Simulation summary

When Mn replacing Ni at the Σ7 (321) symmetric tilt boundary about [-111] in CsCl-type NiAl (1 solute atom per 0.92 nm²) is calculated with PBEsol (remark: not checked against measurements), the Rice-Wang change in the work of separation per solute atom (negative if embrittling) (solute left where the cleavage finds it) is 0.13 eV.